Simulation summary

TlIn5Cl6 (C2/m, monoclinic) was studied in r²SCAN+rVV10, where its electron occupation of the 3p subshell per chlorine atom equals 5.4 and its centroid of the occupied Cl 3p PDOS (E_VBM = 0) equals -3.55 eV.
Sr3SnRuO7 (I4mm) was studied in r²SCAN, where its electron occupation of the 5s subshell per tin atom equals 0.5, its mean energy of the filled tin 5s states measured from the Fermi level equals -8.52 eV, its electron occupation of the 5p subshell per tin atom equals 0.9, its mean energy of the filled tin 5p states measured from the Fermi level equals -5.73 eV, its electron occupation of the 4d subshell per ruthenium atom equals 5.9 and its mean energy of the filled ruthenium 4d states measured from the Fermi level equals -4.07 eV.
FeNiPt2 (P4/mmm) was studied in r²SCAN, where its electron occupation of the 3d subshell per iron atom equals 6.4, its mean energy of the filled iron 3d states measured from the Fermi level equals -4.14 eV, its electron occupation of the 3d subshell per nickel atom equals 8.8, its mean energy of the filled nickel 3d states measured from the Fermi level equals -2.20 eV, its electron occupation of the 5d subshell per platinum atom equals 9.0 and its mean energy of the filled platinum 5d states measured from the Fermi level equals -3.93 eV.
Within r²SCAN, ordered Mg0.75Zn0.25O (R-3m, rhombohedral) is found to have an electron occupation of the 3d subshell per zinc atom of 9.9, a centroid of the occupied Zn 3d PDOS (E_VBM = 0) of -4.28 eV, an electron occupation of the 2p subshell per oxygen atom of 5.5 and a centroid of the occupied O 2p PDOS (E_VBM = 0) of -2.25 eV.
Within r²SCAN+rVV10, KHgPuSe3 (Cmcm, orthorhombic) is found to have an electron occupation of the 3p subshell per potassium atom of 6.0, a centroid of the occupied K 3p PDOS (E_VBM = 0) of -14.41 eV, an electron occupation of the 5d subshell per mercury atom of 9.9, a centroid of the occupied Hg 5d PDOS (E_VBM = 0) of -7.69 eV, an electron occupation of the 6d subshell per plutonium atom of 2.1 and an electron occupation of the 5f subshell per plutonium atom of 5.4.
Within r²SCAN, ScHf2Co4Si4 (Immm, orthorhombic) is found to have an electron occupation of the 3p subshell per silicon atom of 3.1 and a mean energy of the filled silicon 3p states measured from the Fermi level of -3.66 eV.
YCuW2O8 (P-1, triclinic) was studied in r²SCAN, where its electron occupation of the 2p subshell per oxygen atom equals 4.9 and its centroid of the occupied O 2p PDOS (E_VBM = 0) equals -4.88 eV.
Within r²SCAN, HfTiNi2Cu2Ga2 (P-4m2) is found to have an electron occupation of the 5d subshell per hafnium atom of 3.3, a mean energy of the filled hafnium 5d states measured from the Fermi level of -2.91 eV, an electron occupation of the 3d subshell per titanium atom of 3.0, a mean energy of the filled titanium 3d states measured from the Fermi level of -2.19 eV, an electron occupation of the 3d subshell per nickel atom of 8.8 and a mean energy of the filled nickel 3d states measured from the Fermi level of -2.09 eV.
Within r²SCAN, BaPtCuSb2 (P4/nmm, tetragonal) is found to have an electron occupation of the 5s subshell per antimony atom of 1.7, a mean energy of the filled antimony 5s states measured from the Fermi level of -9.53 eV, an electron occupation of the 5p subshell per antimony atom of 3.9 and a mean energy of the filled antimony 5p states measured from the Fermi level of -3.19 eV.
Within r²SCAN, BaNdInO4 (P21/c, monoclinic) is found to have an electron occupation of the 5p subshell per indium atom of 0.8, a centroid of the occupied In 5p PDOS (E_VBM = 0) of -2.74 eV, an electron occupation of the 2p subshell per oxygen atom of 5.0 and a centroid of the occupied O 2p PDOS (E_VBM = 0) of -1.44 eV.
Within r²SCAN, Ti2CoRhSb2 (Pm, monoclinic) is found to have an electron occupation of the 3d subshell per titanium atom of 2.9, a centroid of the occupied Ti 3d PDOS (E_VBM = 0) of -1.76 eV, an electron occupation of the 3d subshell per cobalt atom of 8.1, a centroid of the occupied Co 3d PDOS (E_VBM = 0) of -1.65 eV, an electron occupation of the 4d subshell per rhodium atom of 8.4 and a centroid of the occupied Rh 4d PDOS (E_VBM = 0) of -3.01 eV.
Sc6MgAl5 (Cmmm) was studied in r²SCAN, where its electron occupation of the 3d subshell per scandium atom equals 2.0, its mean energy of the filled scandium 3d states measured from the Fermi level equals -1.64 eV, its electron occupation of the 3p subshell per aluminum atom equals 2.5 and its mean energy of the filled aluminum 3p states measured from the Fermi level equals -2.46 eV.
Within r²SCAN+rVV10, Rb3La2AcTe6 (C2/m, monoclinic) is found to have an electron occupation of the 4p subshell per rubidium atom of 6.0, a centroid of the occupied Rb 4p PDOS (E_VBM = 0) of -10.65 eV, an electron occupation of the 5d subshell per lanthanum atom of 1.8, an electron occupation of the 4f subshell per lanthanum atom of 0.2, a centroid of the occupied La 4f PDOS (E_VBM = 0) of -0.62 eV and an electron occupation of the 6d subshell per actinium atom of 1.9.
Within r²SCAN, NbV2Fe3 (P4/mmm, tetragonal) is found to have an electron occupation of the 4d subshell per niobium atom of 4.4, a mean energy of the filled niobium 4d states measured from the Fermi level of -2.40 eV, an electron occupation of the 3d subshell per vanadium atom of 3.9, a mean energy of the filled vanadium 3d states measured from the Fermi level of -2.41 eV, an electron occupation of the 3d subshell per iron atom of 6.7 and a mean energy of the filled iron 3d states measured from the Fermi level of -2.76 eV.
Within r²SCAN, LiAlO2 (lithium aluminum oxide) (P41212, tetragonal) is found to have an electron occupation of the 3p subshell per aluminum atom of 0.7, a centroid of the occupied Al 3p PDOS (E_VBM = 0) of -2.91 eV, an electron occupation of the 2p subshell per oxygen atom of 5.3 and a centroid of the occupied O 2p PDOS (E_VBM = 0) of -1.84 eV.
Within r²SCAN, LaIrGe3 (I4mm, tetragonal) is found to have an electron occupation of the 4s subshell per germanium atom of 1.4, a mean energy of the filled germanium 4s states measured from the Fermi level of -8.82 eV, an electron occupation of the 4p subshell per germanium atom of 2.6 and a mean energy of the filled germanium 4p states measured from the Fermi level of -3.68 eV.